DFT results

Crystal & Space group & Method & Volume [Å3/atom] \\
\hline
hexagonal Y2O2S & P-3m1 & PET-OMat-S+D3(BJ) (machine-learned potential) & 16.2 \\